DFT results

V<sub>3</sub>Fe (Pm-3n, #223), -2.25% (001) biaxial strain, out-of-plane dimension fixed by HSE -> density of states within about 0.2 eV of the Fermi level 0.531 states/eV per atom, energy relative to the unstrained cell 24.75 meV/atom, mean in-plane stress, positive in tension -15.37 GPa
Sr<sub>2</sub>Ru<sub>4</sub>Si<sub>3</sub>Ge (Amm2, #38), P = 5 GPa by optB86b-vdW -> density of states within about 0.2 eV of the Fermi level 0.377 states/eV per atom
LaMo<sub>2</sub>Si<sub>2</sub>C (P4/mmm, #123), +1.6% uniaxial deformation along [110] by GGA-PBEsol -> density of states within about 0.2 eV of the Fermi level 0.470 states/eV per atom, energy relative to the unstrained cell 3.218 meV/atom, uniaxial stress, positive in tension 3.946 GPa
Zr<sub>2</sub>Cu<sub>4</sub>ZnAl (P-3m1, #164) by HSE -> density of states within about 0.2 eV of the Fermi level 0.300 states/eV per atom
NbTiN (P4/nmm, #129) by r²SCAN -> density of states within about 0.2 eV of the Fermi level 0.348 states/eV per atom, Drude plasma energy (mean over directions) 5.239 eV, Drude plasma energy (in the basal plane) 6.303 eV, Drude plasma energy (along c) 1.700 eV, resistivity times mean free path, ρλ (mean over directions) 12.94 10⁻¹⁶ Ω m², resistivity times mean free path, ρλ (in the basal plane) 9.072 10⁻¹⁶ Ω m²
NbCo<sub>3</sub>Si<sub>4</sub> (R3, #146) by GGA-PBEsol -> density of states within about 0.2 eV of the Fermi level 0.828 states/eV per atom, shear modulus (Hill average) 59.09 GPa, Young's modulus (Hill average) 160.8 GPa, elastic constant C11 276.2 GPa, elastic constant C12 135.7 GPa, elastic constant C13 151.7 GPa
NbW<sub>3</sub> (Immm, #71) by GGA-PBEsol -> density of states within about 0.2 eV of the Fermi level 0.393 states/eV per atom, shear modulus (Hill average) 129.6 GPa, Young's modulus (Hill average) 338.0 GPa, energy relative to the Fm-3m structure 9.41 meV/atom, Poisson's ratio (Hill average) 0.304, longitudinal speed of sound in a polycrystal 5.262 km/s
NbNi<sub>4</sub> (I4/m, #87) by HSE -> density of states within about 0.2 eV of the Fermi level 0.588 states/eV per atom
SrZrAu<sub>2</sub> (P4/mmm, #123), keeping the SrZrPt<sub>2</sub> lattice by r²SCAN -> density of states within about 0.2 eV of the Fermi level 0.840 states/eV per atom, mean Fermi velocity 3.828 10⁵ m/s, Drude plasma energy (mean over directions) 4.635 eV, Drude plasma energy (in the basal plane) 5.367 eV, Drude plasma energy (along c) 2.615 eV, resistivity times mean free path, ρλ (mean over directions) 11.50 10⁻¹⁶ Ω m²
Ba<sub>2</sub>AuCu<sub>2</sub> (R-3m, #166), keeping the Ba<sub>2</sub>RhCu<sub>2</sub> lattice by HSE -> density of states within about 0.2 eV of the Fermi level 0.562 states/eV per atom
RuNiIr (I4mm) by rev-vdW-DF2 -> density of states within about 0.2 eV of the Fermi level 1.346 states/eV per atom, mean Fermi velocity 3.543 10⁵ m/s
Sc<sub>3</sub>As<sub>2</sub>S (P-3m1, #164), biaxial ε<sub>∥</sub> = +1.2%, (0001) plane by rSCAN -> density of states within about 0.2 eV of the Fermi level 0.307 states/eV per atom
Cu<sub>2</sub>HgGeSe<sub>2</sub>Te<sub>2</sub> (Fmm2, #42), biaxial ε<sub>∥</sub> = -0.8%, (010) plane by vdW-DF3-opt2 -> density of states within about 0.2 eV of the Fermi level 0.095 states/eV per atom
PdGeTe (F-43m, #216) by HISS+SOC -> density of states within about 0.2 eV of the Fermi level 0.093 states/eV per atom
In<sub>2</sub>Al<sub>3</sub>P<sub>3</sub>Sb<sub>2</sub> (R3m, #160), keeping the Ga<sub>2</sub>Al<sub>3</sub>P<sub>3</sub>Sb<sub>2</sub> lattice by DFT-LDA -> density of states within about 0.2 eV of the Fermi level 0.085 states/eV per atom
Ta<sub>3</sub>Li<sub>2</sub> (I4/mmm, #139), keeping the Ta<sub>3</sub>Cu<sub>2</sub> lattice by HISS -> density of states within about 0.2 eV of the Fermi level 0.445 states/eV per atom
VW<sub>2</sub> (I4/mmm, #139), sheared by +1.5% between the [001] and [110] axes by HSE -> density of states within about 0.2 eV of the Fermi level 0.393 states/eV per atom, mean Fermi velocity 7.548 10⁵ m/s, energy relative to the unstrained cell 0.788 meV/atom, shear stress 1.190 GPa
TiMo<sub>7</sub> (Cmmm, #65) by GGA-PBEsol -> density of states within about 0.2 eV of the Fermi level 0.505 states/eV per atom, shear modulus (Hill average) 116.9 GPa, Young's modulus (Hill average) 305.0 GPa, Poisson's ratio (Hill average) 0.304, longitudinal speed of sound in a polycrystal 6.520 km/s, transverse speed of sound in a polycrystal 3.457 km/s
Cu4SSeTe2 (P3m1, no. 156), +1% (10-10) biaxial strain by optB88-vdW -> density of states within about 0.2 eV of the Fermi level 0.742 states/eV per atom
LaSi<sub>2</sub>Al<sub>2</sub> (I4/mmm, #139) by HISS -> density of states within about 0.2 eV of the Fermi level 0.409 states/eV per atom
Ta<sub>2</sub>HfMoP<sub>4</sub> (Pmm2, #25) by r²SCAN -> density of states within about 0.2 eV of the Fermi level 0.207 states/eV per atom
IrPt (R-3m, #166) by HSE -> density of states within about 0.2 eV of the Fermi level 0.900 states/eV per atom, mean Fermi velocity 5.723 10⁵ m/s
Nb3N (P-6m2) by optB88-vdW -> density of states within about 0.2 eV of the Fermi level 0.746 states/eV per atom, mean Fermi velocity 3.930 10⁵ m/s
HfZrCN (Pmm2, #25) by r²SCAN-L -> density of states within about 0.2 eV of the Fermi level 0.422 states/eV per atom
TaRuN (P4/nmm, #129) by GGA-PBEsol -> density of states within about 0.2 eV of the Fermi level 0.709 states/eV per atom, shear modulus (Hill average) 166.7 GPa, Young's modulus (Hill average) 426.0 GPa, elastic constant C11 554.9 GPa, elastic constant C12 279.9 GPa, elastic constant C13 193.8 GPa
PdNiO<sub>2</sub> (R-3m, #166) by GGA-PBEsol -> density of states within about 0.2 eV of the Fermi level 0.609 states/eV per atom, mean Fermi velocity 3.116 10⁵ m/s
Ir<sub>2</sub>ZnGa (P4/mmm, #123) by HSE -> density of states within about 0.2 eV of the Fermi level 0.181 states/eV per atom, shear modulus (Hill average) 112.9 GPa, Young's modulus (Hill average) 292.7 GPa, elastic constant C11 378.3 GPa, elastic constant C12 175.2 GPa, elastic constant C13 171.4 GPa
FeNi<sub>2</sub>Te<sub>4</sub> (C2/m, #12), +3% (001) biaxial strain, out-of-plane dimension fixed by DFT-LDA -> density of states within about 0.2 eV of the Fermi level 0.973 states/eV per atom, spin polarisation near the Fermi level -39.86 %, largest spin moment on one atom 1.729 μB
Zr<sub>2</sub>Cu<sub>2</sub>GaAl (P-6m2, #187), keeping the Zr<sub>2</sub>Pt<sub>2</sub>GaAl lattice by PBEsol+SOC -> density of states within about 0.2 eV of the Fermi level 0.744 states/eV per atom
Mn<sub>2</sub>N (P6<sub>3</sub>/mmc, #194), biaxial ε<sub>∥</sub> = +1.2%, (0001) plane by OFR2 -> density of states within about 0.2 eV of the Fermi level 0.837 states/eV per atom, energy relative to the unstrained cell 4.508 meV/atom, mean in-plane stress, positive in tension 7.475 GPa
Zr<sub>2</sub>Zn<sub>3</sub>Ge (Pmm2, #25) by r²SCAN+SOC -> density of states within about 0.2 eV of the Fermi level 0.403 states/eV per atom
RuCu<sub>4</sub> (I4/mmm, #139) by optB88-vdW -> density of states within about 0.2 eV of the Fermi level 0.679 states/eV per atom